Calculated properties

When P2TeO7 [P-1] is calculated with r2SCAN meta-GGA, the occupation n_2p per O atom is 4.9 and the oxygen 2p band centre (filled states only, valence band top at zero) is -3.27 eV.
When intermetallic Zr2RhPd5 [Pbam] is calculated with r2SCAN meta-GGA, the occupation n_4d per Zr atom is 2.8, the centroid of the occupied Zr 4d PDOS (EF = 0) is -3.01 eV, the occupation n_4d per Rh atom is 8.4, the centroid of the occupied Rh 4d PDOS (EF = 0) is -2.25 eV, the occupation n_4d per Pd atom is 9.3 and the centroid of the occupied Pd 4d PDOS (EF = 0) is -3.09 eV.
When Ca2Pt4GeAs3 [P-4m2] is calculated with r2SCAN meta-GGA, the occupation n_4s per As atom is 1.7, the centroid of the occupied As 4s PDOS (EF = 0) is -11.94 eV, the occupation n_4p per As atom is 3.7 and the centroid of the occupied As 4p PDOS (EF = 0) is -4.54 eV.
We ran r2SCAN meta-GGA on intermetallic Au7Zn2Ga2 [Imm2] and found that its occupation n_5d per Au atom is 9.7, its centroid of the occupied Au 5d PDOS (EF = 0) is -4.90 eV, its occupation n_3d per Zn atom is 10, its centroid of the occupied Zn 3d PDOS (EF = 0) is -7.85 eV, its occupation n_4s per Ga atom is 1.4 and its centroid of the occupied Ga 4s PDOS (EF = 0) is -6.99 eV.
When Pd2PtSb [F-43m] is calculated with r2SCAN meta-GGA, the occupation n_4d per Pd atom is 9.4, the centroid of the occupied Pd 4d PDOS (EF = 0) is -2.84 eV, the occupation n_5d per Pt atom is 9.1, the centroid of the occupied Pt 5d PDOS (EF = 0) is -3.43 eV, the occupation n_5s per Sb atom is 1.6 and the centroid of the occupied Sb 5s PDOS (EF = 0) is -10.46 eV.
We ran r2SCAN meta-GGA on the strontium silicide SrSi6 [Cmcm] and found that its occupation n_3p per Si atom is 2.9 and its centroid of the occupied Si 3p PDOS (EF = 0) is -4.51 eV.
When Ta2BS [P63/mmc] is calculated with r2SCAN meta-GGA, the occupation n_5d per Ta atom is 3.9, the centroid of the occupied Ta 5d PDOS (EF = 0) is -4.04 eV, the occupation n_2p per B atom is 2.6, the centroid of the occupied B 2p PDOS (EF = 0) is -3.95 eV, the occupation n_3p per S atom is 4.5 and the centroid of the occupied S 3p PDOS (EF = 0) is -6.13 eV.
We ran r2SCAN meta-GGA on FrNO2 [P3121] and found that its occupation n_2p per N atom is 2.6, its nitrogen 2p band centre (filled states only, valence band top at zero) is -6.06 eV, its occupation n_2p per O atom is 4.5 and its oxygen 2p band centre (filled states only, valence band top at zero) is -3.83 eV.
We ran r2SCAN meta-GGA on KNa2SbF6 [R3] and found that its occupation n_2p per F atom is 5.7 and its fluorine 2p band centre (filled states only, valence band top at zero) is -3.13 eV.
When the sodium silver mercury fluoride Na3Ag3HgF8 [R-3m] is calculated with r2SCAN meta-GGA, the occupation n_4d per Ag atom is 10, the silver 4d band centre (filled states only, valence band top at zero) is -0.78 eV, the occupation n_5d per Hg atom is 9.9, the mercury 5d band centre (filled states only, valence band top at zero) is -4.84 eV, the occupation n_2p per F atom is 5.7 and the fluorine 2p band centre (filled states only, valence band top at zero) is -3.14 eV.
When Cs2NaGdAt6 [Fm-3m] is calculated with r²SCAN+rVV10, the occupation n_5p per Cs atom is 6.0, the cesium 5p band centre (filled states only, valence band top at zero) is -7.99 eV, the occupation n_5d per Gd atom is 1.9, the gadolinium 5d band centre (filled states only, valence band top at zero) is -2.23 eV, the occupation n_4f per Gd atom is 7.1 and the gadolinium 4f band centre (filled states only, valence band top at zero) is -4.83 eV.
When Cr2Pd2C [R-3m] is calculated with r2SCAN meta-GGA, the occupation n_3d per Cr atom is 5.0, the centroid of the occupied Cr 3d PDOS (EF = 0) is -2.68 eV, the occupation n_4d per Pd atom is 9.3, the centroid of the occupied Pd 4d PDOS (EF = 0) is -2.83 eV, the occupation n_2p per C atom is 3.3 and the centroid of the occupied C 2p PDOS (EF = 0) is -4.97 eV.